Calculated properties

We ran r2SCAN on a substitutional P atom in cubic Se (#221) (on 1 of 32 sublattice sites) (remark: doubtful) and found that its substitution energy is 0.5 eV.

When S substituting for Br (site 1 of 3) in orthorhombic ZrIBr2 (#38) (on 1 of 16 sublattice sites) is calculated with r²SCAN+D3(BJ), the substitution energy is 0.0 eV.

We ran r²SCAN+D3(BJ) on Te substituting for I in monoclinic NaH2I (#11) (on 1 of 8 sublattice sites) and found that its substitution energy is 2.7 eV.

When N substituting for O (2-fold site) in Bi2WO6 (P42/mnm) (1 in 24) is calculated with HSE06 (remark: doubtful: it includes the strain energy of another functional's geometry), the substitution energy is 4.7 eV.

We ran rVV10 on Pb substituting for Ge in hexagonal GeI2 (#186) (on 1 of 8 sublattice sites) and found that its substitution energy is -0.7 eV.

We ran r2SCAN on N substituting for C (next to 2 Ge and 2 Si) in monoclinic Ge3Si7C2 (#8) (on 1 of 6 sublattice sites) and found that its substitution energy is -0.3 eV.

We ran MS-B86bl on Ag substituting for Mg in rhombohedral MgRh2Bi4 (#166) (on 1 of 4 sublattice sites) (remark: doubtful: it includes the strain energy of another functional's geometry) and found that its substitution energy is 0.9 eV.

When Cd substituting for Al in monoclinic In3GaAl2N6 (#5) (on 1 of 8 sublattice sites) is calculated with HSE06 (remark: doubtful: a missing or small moment may come from starting with too little spin, or none), the substitution energy is 6.1 eV.